[r2SCAN] Ag2CdSnS4 (Pc): shear modulus = 14 GPa, Young's modulus = 38 GPa
[r2SCAN] Ru1 Si1 V2 (F-43m): shear modulus = 113 GPa, Young's modulus = 290 GPa
[PBEsol] Mg1 Re4 Sc5 (P4/mmm): shear modulus = 30 GPa, Young's modulus = 82 GPa
[r2SCAN] MgGa2SnN4 (I-42m): shear modulus = 84 GPa, Young's modulus = 215 GPa
[r2SCAN] In1 Sb2 Se4 Te2 Tl3 (P3m1): shear modulus = 19 GPa, Young's modulus = 50 GPa
[r2SCAN] Ir2 Sb2 Sc1 V1 (I-42d): shear modulus = 68 GPa, Young's modulus = 179 GPa
[r2SCAN] ordered Sc1.5Al0.5N (P6_3/mmc): shear modulus = 100 GPa, Young's modulus = 241 GPa
[r2SCAN] Sc2Se3 (R-3c): shear modulus = 33 GPa, Young's modulus = 87 GPa
[PBEsol] CaPtGe (P213): shear modulus = 11 GPa, Young's modulus = 33 GPa
[r2SCAN] B2 Be1 O4 (I-42d): shear modulus = 203 GPa, Young's modulus = 494 GPa
[r2SCAN] B1 Fe1 W1 (Pnma): shear modulus = 178 GPa, Young's modulus = 441 GPa
[r2SCAN] Cd1 K6 Pb6 Tl6 (R-3): shear modulus = 8 GPa, Young's modulus = 20 GPa
[r2SCAN] TiAl3-type TaPd3: shear modulus = 93 GPa, Young's modulus = 245 GPa
[r2SCAN] Ag2 Ca1 Ge1 Te4 (I-42m): shear modulus = 7 GPa, Young's modulus = 20 GPa
[r2SCAN] Au1 Cu2 Se4 V1 (P-42m): shear modulus = 20 GPa, Young's modulus = 52 GPa
[r2SCAN+U] Be2 Fe2 Ge1 O8 Si1 (R3): shear modulus = 49 GPa, Young's modulus = 132 GPa
[r2SCAN] LiNi6O7 (R-3): shear modulus = 93 GPa, Young's modulus = 241 GPa
[r2SCAN] Th3P4-type Th3As4: shear modulus = 55 GPa, Young's modulus = 140 GPa
[r2SCAN] Ag1 Cu1 Ga1 Hg1 S4 (I-4): shear modulus = 19 GPa, Young's modulus = 52 GPa
[r2SCAN] Ni1 P8 Pt3 (R-3): shear modulus = 129 GPa, Young's modulus = 311 GPa
[r2SCAN] As1 Hf1 Sc1 Si1 (R3m): shear modulus = 58 GPa, Young's modulus = 147 GPa
[r2SCAN] Ca2Sn3O8 (R-3m): shear modulus = 56 GPa, Young's modulus = 145 GPa
[r2SCAN] Cu3 S4 Si1 (I-42m): shear modulus = 34 GPa, Young's modulus = 91 GPa
[r2SCAN] Cd1 Ir2 O4 (Fd-3m): shear modulus = 39 GPa, Young's modulus = 110 GPa